{"formula": "low-density amorphous structure of InGaZnO4 at 4.75 grams per cubic centimetre", "case": "Ga atom (neighbours O at 1.82, 1.82 and 1.88 Å; nearest metal In at 3.14 Å; 1.74 Å from the defect) with the most spin in its sphere at an O vacancy (charge +1; the missing O was bonded to 2 In and 1 Ga; nearest metals Ga at 1.7 Å, In at 2.3 Å, In at 2.3 Å, Ga at 3.3 Å and Zn at 3.3 Å)", "xc": "LAK on r2SCAN geometries", "remark": "not checked against measurements; a learned potential made the glass; the isotropic part lacks core polarization; this form is never the stable one in HSE06", "Ga-69 isotropic HFCC [MHz]": 2051, "⁶⁹Ga hyperfine tensor eigenvalue closest to zero [MHz]": 1990, "intermediate-magnitude principal value of the ⁶⁹Ga hyperfine tensor [MHz]": 1992, "principal value of A(⁶⁹Ga) with the largest magnitude [MHz]": 2170}
{"formula": "amorphous Ga2O3 (a-Ga2O3)", "case": "Ga atom (neighbours O at 1.78, 1.86, 1.87 and 1.89 Å; nearest metal Ga at 3.14 Å; 6.7 Å from the defect) at an O vacancy holding one H (charge 0; as H on metal; the missing O was bonded to 3 Ga; nearest metals Ga at 1.7 Å, Ga at 1.8 Å, Ga at 2.4 Å, Ga at 3.0 Å and Ga at 3.2 Å)", "xc": "LAK on r2SCAN geometries", "remark": "not checked against measurements; a learned potential made the glass; the isotropic part lacks core polarization; this form is never the stable one in HSE06", "Ga-69 isotropic HFCC [MHz]": 28.0, "⁶⁹Ga hyperfine tensor eigenvalue closest to zero [MHz]": 24.3, "intermediate-magnitude principal value of the ⁶⁹Ga hyperfine tensor [MHz]": 24.9, "principal value of A(⁶⁹Ga) with the largest magnitude [MHz]": 34.7}
{"formula": "amorphous Ga-Zn mixed oxide with a molar Ga-to-Zn ratio of 1:1", "case": "Ga atom (neighbours O at 1.81, 1.81, 1.85 and 1.86 Å; nearest metal Zn at 2.86 Å; 4.75 Å from the defect) at an O vacancy (charge +1; the missing O was bonded to 1 Ga and 2 Zn; nearest metals Ga at 1.8 Å, Zn at 2.1 Å, Zn at 2.2 Å, Ga at 2.9 Å and Ga at 3.3 Å)", "xc": "LAK on r2SCAN geometries", "remark": "not checked against measurements; a learned potential made the glass; the isotropic part lacks core polarization; this form is never the stable one in HSE06", "Ga-69 isotropic HFCC [MHz]": 100, "⁶⁹Ga hyperfine tensor eigenvalue closest to zero [MHz]": 94.0, "intermediate-magnitude principal value of the ⁶⁹Ga hyperfine tensor [MHz]": 94.0, "principal value of A(⁶⁹Ga) with the largest magnitude [MHz]": 112}
{"formula": "amorphous Ga-Zn mixed oxide with a molar Ga-to-Zn ratio of 5:1", "case": "Ga atom (neighbours O at 1.81, 1.83, 1.85 and 1.86 Å; nearest metal Zn at 2.83 Å; 2.97 Å from the defect) at interstitial H (charge 0; as H on metal; nearest metals Zn at 1.9 Å, Ga at 2.2 Å, Ga at 2.8 Å, Ga at 2.9 Å and Ga at 3.0 Å)", "xc": "LAK on r2SCAN geometries", "remark": "a learned potential made the glass; the isotropic part lacks core polarization; this form is never the stable one in HSE06", "Ga-69 isotropic HFCC [MHz]": -24.0, "⁶⁹Ga hyperfine tensor eigenvalue closest to zero [MHz]": -22.5, "intermediate-magnitude principal value of the ⁶⁹Ga hyperfine tensor [MHz]": -24.4, "principal value of A(⁶⁹Ga) with the largest magnitude [MHz]": -25.1}